Simulation summary

scheelite-type BaWO4 (I41/a) | r2SCAN | mean sound velocity (Debye average) 2.26 km s⁻¹ | highest acoustic velocity v$_{max}$ over all propagation directions 4.36 km s⁻¹ | min. single-crystal sound speed (all directions) 1.53 km s⁻¹ | polycrystalline acoustic impedance 25.0 MRayl | minimum lattice thermal conductivity at 300 K (Cahill model) 0.64 W/mK
Cu2ZnGeTeS3 (Cm), (001) surface | r2SCAN | surface energy 0.42 J/m^2